{"compound": "interstitial hydrogen close to the interface between Al₂O₃ and GaN(0001)", "system": "in GaN, 1.3 Å from the Ga-face GaN(0001)/Al₂O₃ interface (no. 1), bonded to 1 N for q = +1 and 1 Ga for q = -1", "method": "r2SCAN", "remark": "one site in one model; one charge is only metastable; the H stays a proton, with its electrons on the stack's own atoms; the same calculation in HSE06 missed its lab check", "+1/0 CTL relative to the GaN VBM [eV]": 2.38}
{"compound": "N-Ga3 dangling bond near the polar GaN/SiO₂ interfaces", "system": "1.1 Å into the GaN from its (0001̄) nitrogen-face interface with SiO₂ (interface 2)", "method": "TASK", "remark": "one site in one model; the same calculation in HSE06 failed its lab check on Si and SiC", "0/-1 CTL relative to the GaN VBM [eV]": 1.08}
{"compound": "an N vacancy near the interface of pseudomorphic Al0.25Ga0.75N on GaN(0001)", "system": "1.6 Å into the Al0.25Ga0.75N from interface 2, the N face, (000-1), of GaN against Al0.25Ga0.75N, at a site bonded to 1 Al + 3 Ga", "method": "TASK", "remark": "one site in one model; a metastable level in HSE06; the same calculation in HSE06 missed its lab check", "+3/+2 CTL relative to the GaN VBM [eV]": 0.01}
{"compound": "vacant N site near the interface of Si₃N₄ on both polar faces of GaN", "system": "5.5 Å from the Ga-face GaN (0001) interface (interface 1) into the amorphous Si₃N₄, bonded to 3 Si", "method": "HISS", "remark": "one site in one model; a metastable level in HSE06; includes a wider rearrangement of the stack; the defect moves or rebonds away from this site; not converged with the cell's size; the same calculation in HSE06 missed its lab check", "0/-1 CTL relative to the GaN VBM [eV]": 2.01}
{"compound": "Ga vacancy point defect near the junction of GaN(0001) and Al₀.₅Ga₀.₅N lattice-coherent with it in the plane", "system": "in Al₀.₅Ga₀.₅N, 6.0 Å from interface 2 (GaN (0001̄), N face, against Al₀.₅Ga₀.₅N), 4 N neighbours", "method": "TASK", "remark": "one site in one model; a metastable level in HSE06; the defect moves or rebonds away from this site; the same calculation in HSE06 missed its lab check", "+3/+2 CTL relative to the GaN VBM [eV]": 0.22}